DFT results

SiCl2SiCl3 adsorbed on Si-terminated C54-TiSi2(111) was studied in rev-vdW-DF2 (remark: this method missed its lab check), where its formation energy (against HCl(g), SiH4(g) and H2(g)) equals -5.17 eV.